CsGaO2 [C2/c]
functional: r2SCAN
net magnetic moment μ: 0.00 μB/atom

Br6Cs2GaSb [Fm-3m]
functional: rev-vdW-DF2
net magnetic moment μ: 0.00 μB/atom

Ga13Sc5 [Cmmm]
functional: r2SCAN
net magnetic moment μ: 0.00 μB/atom

BrCr2CuTe3 [Ima2]
functional: r²SCAN+rVV10
net magnetic moment μ: 0.86 μB/atom